First-principles data

Formula, Symmetry, System, Method, Remark, Result
gas-phase dissociative electron attachment e⁻ + Zr(tBu)Cl3 → Zr(tBu)Cl2⁻ (rearranged) + Cl, -, -, r2SCAN-D4//ωB97X-D3(BJ), not checked against measurements; a ground state's spin is unsure, "Eth (thermochemical, 0 K) 4.23 eV"
amorphous phase of In-Ga-Zn-O with 4:2:3 cation stoichiometry, -, "Zn atom (bonded to 4 O; 3.46 Å from the defect) at an O vacancy (charge 0; the missing O was bonded to 2 In, 1 Ga and 1 Zn; nearest metals In at 1.7 Å, Zn at 1.9 Å, In at 2.5 Å, Ga at 2.6 Å and Zn at 3.5 Å)", HSE06 on r2SCAN geometries, such values missed their lab check; a learned potential made the glass; it may ionize in a larger cell, C_Q(⁶⁷Zn) 33.6 MHz
fcc Cu(110) coated with a thin Ta film made by melt-and-quench, -, "26 atoms/nm² layer, averaged over 2 samples, 108 Å² surface cell", r2SCAN + Boltzmann transport, "this method missed its lab check; a learned potential made the layer; so thin a layer can crystallize, which makes the result depend on the cell", "surface diffuseness 1 − p (0 = fully specular) 0.998; (ρ_film − ρ0)·t/2 for a thick film with two identical surfaces, averaged over current directions 13.12 μΩ cm nm; Δρ·d per surface, thick-film limit, I ∥ [1-10] 13.05 μΩ cm nm; Δρ·d per surface, thick-film limit, I ∥ [001] 13.20 μΩ cm nm"
periclase (magnesium oxide), -, "O self-interstitial, charge +1, spin 1/2, about C2h symmetry, nucleus: O with 1 O at 1.32 Å and 3 Mg at 1.95 to 2.12 Å, part of the defect and with the most spin, mean of 2 alike", r2SCAN on HSE06 geometries, in a test radical the isotropic part was over 25% off the all-electron value, ¹⁷O A_iso -41.9 MHz; anisotropic ¹⁷O hyperfine coupling constant b (A∥ = a + 2b) -60.5 MHz
amorphous SiO2 with 4.1 OH/nm², -, "HfCl4 adsorbed on a full inhibitor layer of 2,2,6,6-tetramethyl-3,5-heptanedione (enol) (bound by Hthd + OH* → C11H19O2* + H2O; 1.4 per nm²), surface cell area 1.45 nm², p = 10 Pa", transition-state theory on optB88-vdW//r2SCAN+rVV10, not checked against measurements; one patch of a glass that a learned potential made; the reference layer relaxed to a lower form; the slab has a lower form; with estimated vibrations, "log10 of the equilibrium fractional coverage by the intact molecule at 250 °C, ignoring reactions -3.6"
gas-phase dissociation InH2(OSiMe3)⁻ → InH(OSiMe3) + H⁻, -, -, ωB97M-V//ωB97X-D3(BJ), not checked against measurements, dissociation energy (T = 0 K) 3.08 eV
the reactant complex of the gas-phase ligand exchange Ru(EtCp)(dmpd) + AlH3 → RuH(EtCp) + AlH2(dmpd), -, "singlet; dmpd: 2,4-dimethylpentadienyl", ωB97X-D3(BJ), -, Al–C distance (bond formed in the reaction) 2.72 Å; Al-C MBO (bond formed on reaction) 0.23
bare Ru(0001), -, "reaction [CH3S]* + Hf(NMe2)4 → NMe2* + [CH3S]Hf(NMe2)3 (Hf(NMe2)4 = tetrakis(dimethylamido)hafnium) at a full inhibitor layer of methanethiol (bound by MeSH → CH3S* + ½ H2; 6.3 per nm²), less one molecule per cell,, 1.57 nm² cell", optB88-vdW//r2SCAN+rVV10, not checked against measurements, E(separated products) − E(separated reactants) 1.51 eV
unmodified silver (111), -, "ordered monolayer of the phosphonic acid C12H27O3P (R-PO(OH)2 → RPO3H* + ½ H2, R = dodecyl), surface density 3.47 molecules per nm², 1 in each cell", rev-vdW-DF2, this kind of calculation missed its lab check; such changes were mostly too negative, Φ_coated − Φ_uncoated -0.59 eV
antipolar Pbca-HfO2 with 6.25% of the host cations replaced by cerium, -, "polar-phase (111) in-plane lattice, ε∥ = -3%, this phase in its lowest-energy epitaxial orientation, single quasirandom Hf30Ce2O64 supercell", HSE06 on r2SCAN+rVV10 geometries, not checked against measurements, calculated Eg (counting any defect levels) 4.34 eV
aqueous reaction of H3PO4 with Si(NH2)2F–NHSiH3 (a molecular model of silicon nitride) to cleave the Si–N linkage, -, "with 3 extra explicit water molecules and 1 M etchant, via an associative route", ωB97M-V/SMD//B3LYP-D4, "this method missed its lab check; probably overstates the barrier, as another protonated group would leave first; ωB97M-V's Si-N barriers are far below those from measured etch rates", "gas-phase electronic contribution to ΔG‡ at 25 °C 27.3 kJ/mol; implicit-solvent correction to the activation free energy at 25 °C 15.4 kJ/mol; ΔZPVE term in ΔG‡ (25 °C) -10.2 kJ/mol; thermal contribution to the activation enthalpy (excluding zero-point energy) at 25 °C 2.7 kJ/mol; entropic component of the activation free energy (−TΔS, 25 °C) -8.4 kJ/mol"
amorphous phase of In-Ga-Zn-O with 1:1:4 cation stoichiometry, -, "H atom (neighbours Zn at 1.76 Å (which has 4 O), Zn at 1.88 Å (5 O); nearest O at 2.26 and 2.57 Å) at interstitial H (charge 0; as H on metal; nearest metals Zn at 1.8 Å, Zn at 1.9 Å, Zn at 2.9 Å, Zn at 2.9 Å and Ga at 3.2 Å)", LAK on r2SCAN geometries, a learned potential made the glass; this form is never the stable one in HSE06, isotropic hyperfine constant A_iso of ¹H 799 MHz; ¹H hyperfine interaction along the principal axis of weakest coupling 797 MHz; intermediate-magnitude principal value of the ¹H hyperfine tensor 799 MHz; ¹H HFCC (largest-magnitude principal component) 800 MHz
wurtzite zinc oxide, "P63mc, #186", "N in an interstitial position, spin-polarized, total moment 2 μB at charge state +1 and 1 μB at charge state 0", HSE06 + one-dimensional multiphonon theory, "such values missed their lab check badly, and real capture can be far faster", "hole capture cross section by direct multiphonon emission at room temperature for the defect in charge state 0 2.9e-18 cm²; hole capture cross section by direct multiphonon emission at 150 K for the defect in charge state 0 9.5e-19 cm²; hole capture cross section by direct multiphonon emission at 450 K for the defect in charge state 0 8.3e-18 cm²; hole capture coefficient Cp at room temperature by direct multiphonon capture, initial charge state 0 2.6e-11 cm³/s; Ea(σp) near 300 K, q = 0 before capture 0.06 eV"
"Cu–Cd pair (neutral atoms, isolated)", -, "pair energy minus the sum of the isolated-atom energies, lowest state found", scalar-relativistic PBE0, not checked against measurements, interatomic potential at 1.3 Å 40.59 eV; interatomic potential at 1.4 Å 25.74 eV; interatomic potential at 1.5 Å 16.26 eV; interatomic potential at 1.6 Å 10.16 eV; interatomic potential at 1.8 Å 3.654 eV; interatomic potential at 2 Å 0.939 eV
gallium arsenide, "F-43m, #216", "interstitial He at the intrinsic stacking fault on (111), in the q = 0 charge state", HSE06 on r2SCAN geometries (VASP), not checked against measurements, segregation energy at the lowest-energy site in the fault (negative = bound) -0.194 eV
bare W(110), -, "reaction Hf(OiPr)4 → Hf(OiPr)3* + OiPr* (Hf(OiPr)4 = tetraisopropoxohafnium) at a full inhibitor layer of butanethiol (bound by BuSH → C4H9* + S* + ½ H2; 2.7 per nm²), 1.48 nm² cell", optB88-vdW//r2SCAN+rVV10, "not checked against measurements; an unconfirmed saddle; its electronic state is in doubt; the inhibitors move aside, over an unknown barrier", transition-state energy relative to the adsorbed state 0.99 eV
Sr/Sn co-substituted wurtzite AlN with cation-site fractions of 4.17% Sr and 4.17% Sn, -, "fully relaxed, one Al44Sr2Sn2N48 SQS, lowest unconstrained polarization switching pathway found for 48 f.u.", DFT (PBEsol), not checked against measurements, "transition-state energy for polarization switching, relative to the initial polar state 81.5 meV per formula unit"
onefold-coordinated O atom bonded to a single Si near the interface of amorphous SiO2 on monolayer MoS2, -, "0.5 Å deep in a-SiO2, measured from interface 1", HSE06+D3(BJ), one site in one model; includes a wider rearrangement of the stack; not converged with the cell's size; this method missed its lab check, "thermodynamic charge transition level ε(+1/-1) relative to the valence band maximum of monolayer MoS2 1.02 eV; transition level below conduction band of monolayer MoS2 (+1/-1) 1.10 eV; (+1/-1) charge transition level above the VBM of amorphous SiO2 3.72 eV; EC − Et (+1/-1, a-SiO2) 3.75 eV"
gas-phase dissociative ionization e⁻ + MoO2(OiPr) → MoO(OiPr)⁺ + O + 2 e⁻, -, -, r2SCAN-D4//ωB97X-D3(BJ), not checked against measurements, "Eth (thermochemical, 0 K) 14.12 eV"
3C-silicon carbide, "F-43m, #216", "Hf substituting for Si, charge state q = 0", r2SCAN meta-GGA, -, Hf–C distance to the 4 nearest C neighbors 2.09 Å; Hf–C bond-stretching force constant (4 nearest C neighbours) 15.3 eV/Å²
product complex of the gas-phase reaction Al(CH3CH(CH3)O)(CH3)2 + SiH(NH2)3 → AlH(CH3CH(CH3)O)(CH3) + Si(CH3)(NH2)3, -, singlet; second reactant: a molecular model of a hydride on nitride; surface modeled: silicon nitride, ωB97X-D3(BJ), -, scissile Al–C bond distance 3.62 Å; Mayer bond index of the Al-C bond that the reaction cleaves 0.00; scissile Si–H bond distance 3.90 Å; Mayer bond index of the Si-H bond that the reaction cleaves 0.00; Al–H distance (bond formed in the reaction) 1.61 Å; Al-H MBO (bond formed on reaction) 0.98
second transition state in the aqueous cleavage of the Ge-Ge bond of Ge(GeH3)2F-GeH3 (a cluster model of germanium) by F⁻, -, "3 further explicit waters, etchant at 1 mol/L, associative path; at this point: Ge-O forms and Ge-Ge breaks", B3LYP-D4/C-PCM, the vibrations don't confirm a saddle, internuclear distance of the scissile Ge–Ge bond to the leaving group 3.412 Å; imaginary frequency magnitude 20 cm⁻¹; germanium–oxygen separation along the forming bond 2.830 Å; angle between the forming bond and the leaving-group bond 104 deg
clean p(2×2)-reconstructed Si(100) surface with buckled dimers, -, "etch step SF6(g) → 3 F (each on 1 Si) + SF3 (on 1 Si) (SF6 breaking its S-F bond), 1.18 nm² supercell", transition-state theory on RPBE//r2SCAN+rVV10, not checked against measurements, "log10 of the gas-surface reaction rate per open site in s⁻¹ at 1 Torr and 25 °C, gas phase as the initial state -5.4; log10 of the gas-surface reaction rate per open site in s⁻¹ at 1 Torr and 250 °C, gas phase as the initial state -1.8; log10 of the gas-surface reaction rate per open site in s⁻¹ at 1 Torr and 600 °C, gas phase as the initial state 0.5"
gaseous HfHCl, -, name: chlorohydridohafnium, ωB97X-D3(BJ), -, zero-point energy 0.148 eV
unsupported (11-20) slab of corundum-type α-Al2O3 (space group R-3c) containing 5 cation layers, -, "orientation given in the axes of a 4.8 × 4.8 × 13.0 Å cell, both faces clean", one-shot HSE06 on r2SCAN+rVV10 orbitals and geometries, not checked against measurements; the k-mesh can miss a band edge, E_vac − E_CBM(bulk) averaged over both faces 1.52 eV
superlattice of alternating (111) layers of perovskite SrTiO3 and BaTiO3, -, "2/2 cation-layer stacking, stress-free", DFT (PBEsol), not checked against measurements, ΔE vs. 0.5 SrTiO3 (perovskite) + 0.5 BaTiO3 (perovskite) 22.1 meV per formula unit
the reaction Rh(C2H4)* → Rh* + C2H4* on Rh(211), -, -, RPBE//rev-vdW-DF2, this method puts whole depositions too far uphill, reaction energy with each species adsorbed separately 0.11 eV
low-density a-InGaZnO4 (ρ = 4.75 g/cm³), -, "Ga atom (bonded to 4 O; 2.68 Å from the defect) at interstitial H (charge -1; as H on metal; nearest metals In at 1.8 Å, Ga at 2.7 Å, Zn at 2.8 Å, Ga at 3.1 Å and In at 3.3 Å)", HSE06 on r2SCAN geometries, such values missed their lab check; a learned potential made the glass; usually not the lowest form at this charge, C_Q(⁷¹Ga) -14.9 MHz
one chromium atom on free-standing monolayer 1H-WS2 with a vacancy of one tungsten and three of its sulfur neighbours (cut from the upper face), -, at the highest point of the minimum-energy path through the sheet, r2SCAN+rVV10, -, z (mid-plane of the sheet = 0) -0.18 Å; QTAIM charge of Cr 0.96 e; site-projected moment of Cr (Hirshfeld scheme) 2.86 μ_B; total spin moment of the cell 2 μ_B; nearest-neighbour Cr–S distance 2.26 Å; nearest-neighbour Cr–W distance 2.91 Å
amorphous ternary oxide containing gallium and zinc in a mole ratio of 5 to 1, -, "O atom (neighbours Ga at 1.84 Å (which has 3 O), Ga at 1.85 Å (4 O), Zn at 2.05 Å (5 O); 3.24 Å from the defect) at an O vacancy (charge +1; the missing O was bonded to 2 Ga and 1 Zn; nearest metals Ga at 1.8 Å, Zn at 2.0 Å, Ga at 2.7 Å, Ga at 3.2 Å and Ga at 3.7 Å)", HSE06 on r2SCAN geometries, a learned potential made the glass; this form is never the stable one in HSE06, s-projected atomic spin population (PAW sphere) 0.005 electrons; atomic p spin population (PAW sphere) 0.042 electrons
rhodium aluminide (110) surface, "Pm-3m, #221", "16.8 Å thick slab, relaxed (1×1) surface cell, cleaved between planes 2.10 Å apart, both surfaces terminated by Rh and Al", r2SCAN meta-GGA, -, work function 4.94 eV
zinc-blende ZnS, "F-43m, #216", "Zn-site vacancy, ground-state structure at each charge state q", HSE06 hybrid DFT, not checked against measurements, "P_min (q = 0), lowest principal value of the elastic dipole tensor Pij (P > 0 for expansion) -3.2 eV; second-largest principal component of the elastic dipole tensor for charge state 0 (positive if the defect expands the lattice) 2.2 eV; P1 in the 0 charge state (elastic dipole principal values ordered P1 ≥ P2 ≥ P3, positive for dilatation of the crystal) 4.4 eV"